Simulation summary

| compound | space group | case | theory | density of states within about 0.2 eV of the Fermi energy [states/eV per atom] |
|---|---|---|---|---|
| tetragonal HfIr8 | I4/mmm | (100) face, 8.2 Å thick layer | GGA-PBEsol | 1.336 |